According to r2SCAN+rVV10, the (30-1) surface of Cu2Ga2Te3Se (space group C2) has a surface energy of 0.55 J/m2.
At the r2SCAN+rVV10 level, orthorhombic Rb2MgO2 (space group Ibam, No. 72) shows an average volume per atom of 18.6 Å3/atom.
At the the study of a defect (r2SCAN, against HSE06's band edges, with one trapped carrier's self-interaction removed) level, a Na dopant on a Zn site (NaZn) in tetragonal CdZnSi2P4 (space group I-4, No. 82) shows a defect formation energy at mid-gap under the most favorable growth conditions of 0.94 eV and a ΔH_f of the defect at E_F = E_VBM + E_g/2 on its energetically preferred site, in its most favorable growth limit of 0.94 eV.
According to DFT-r2SCAN, NaNbN2 (space group R-3m) has a theoretical density of 5.02 g/cm3, an energy above the lowest-energy combination of other phases of 12 meV/atom and an energy of cohesion of 5.26 eV/atom.
At the r2SCAN+rVV10 level, the (001) surface of Ca2PdZn2 (space group Immm) shows a work function φ of 2.29 eV.
According to DFT-r2SCAN, the (100) facet of A15 Ta3Sb has a surface energy of 2.36 J/m2.
According to DFT-r2SCAN, the (310) facet of tetragonal Ca2InPN4 (space group I-4, No. 82) has a surface energy of 1.33 J/m2.
According to DFT-r2SCAN, the (132) facet of orthorhombic Zr3SiN (space group Cmcm, No. 63) has a surface energy of 2.13 J/m2.